Crystal; Space group; System; Method; Remark; Result
orthorhombic MgScZr2; Pmm2, #25; neutral vacancy on the Zr sublattice (next to 2 Mg, 4 Sc and 6 Zr), 32-atom host supercell; MVS; -; mean density of states in a window of roughly ±0.4 eV centred on EF 0.993 states/eV per atom
LiAgIn4Se6I2; P1; -; GGA-PBEsol; -; effective mass of electrons 0.16 m_e
monoclinic Ti8C3N2; C2/m, #12; neutral vacancy on the Ti sublattice (next to 2 C and 1 N), 26-atom host supercell; HSE06; -; mean density of states in a window of roughly ±0.4 eV centred on EF 0.350 states/eV per atom
SrHOBr; P63mc; Cl substituting for O, 1 in 8; r²SCAN; -; "lattice constant a 4.256 Å; cell parameter along the c axis 10.62 Å; ⟨dNN⟩ at the dopant site 2.656 Å; relative change in mean atomic volume 3.305 %"
ScHf2Ga9; P4/mmm; -; r2SCAN+D3(BJ)-ATM; -; mean density of states in a window of roughly ±0.4 eV centred on EF 0.318 states/eV per atom
tetragonal Pd4Au5; I4/mmm, #139; -; SevenNet-l3i5 (machine-learned potential); -; lowest zone-centre optic mode frequency (negative when imaginary) 71.76 1/cm
(11-20)-oriented trigonal Ti2NbAl3 surface; P-3m1, #164; 6.8 Å thick film; BEEF-vdW; doubtful: it includes the strain energy of another functional's geometry; surface formation energy 1.8 J/m^2
(110)-oriented tetragonal Hf2FeCu surface; P4/mmm, #123; 8.8 Å thick film; HLE17; -; E_vac − EF 4.3 eV
Nb4W2Mo3; P-3m1; (11-20) surface, 9.0 Å film; r²SCAN; -; surface formation energy 2.8 J/m^2
(100)-oriented monoclinic W5Mo7 surface; C2/m, #12; 6.7 Å thick film; HSE06; doubtful; mean density of states in a window of roughly ±0.2 eV centred on EF 0.607 states/eV per atom
tetragonal TiTaAl4; I-4m2, #119; Al-site Ga (next to 8 Al and 4 Ti), site fraction 1/16; r2SCAN+SOC; doubtful: it includes the strain energy of another functional's geometry; ΔE_sub 0.0 eV
orthorhombic Bi2SiO5 (bismuth metasilicate); Cmc21, #36; -; GW (G0W0@HSE06); -; "computed width of the largest electronic gap close to EF 4.485 eV; computed E_gap (HOMO-LUMO) 4.485 eV"
CuAl2-type AgIn2; -; -; MS1; -; mean density of states in a window of roughly ±0.4 eV centred on EF 0.371 states/eV per atom
(001)-oriented cubic BaNiSb surface; P213, #198; 3.4 Å thick film; HSE06; doubtful: it includes the strain energy of another functional's geometry; surface formation energy 0.6 J/m^2
tetragonal VPt7Ge2; I4/mmm, #139; vanadium-site Ti, site fraction 1/5; SevenNet-l3i5 (machine-learned potential); -; ΔE_sub -1.7 eV
Sn3S5Se; -; S-site P (site 2 of 2) in a sheet, site fraction 1/20; HISS; doubtful; VBM depth below vacuum 7.1 eV